Calculated properties

Crystal, Space group, Case, Functional, Remark, Result
Zn3NiO4, Cmmm, -, rigid-ion Morse (force field), not the ground state, Debye temperature from elastic wave velocities 628.0 K
Pt3TeSe2S3, Cm, -, vdW-DF-C09, -, average DOS within approximately ±0.4 eV of the Fermi level 0.217 states/eV per atom
(10-10)-oriented K2HF surface, R-3m, 6.7 Å thin film, HSE06, -, conduction band minimum below the vacuum level 1.29 eV
NbTa10, -, "thin film exposing the (001) face, slab thickness ca. 7 Å, Miller indices {510} in the underlying cubic lattice, Ti substitution at the outermost Ta positions", HSE06, -, average DOS within approximately ±0.2 eV of the Fermi level 0.858 states/eV per atom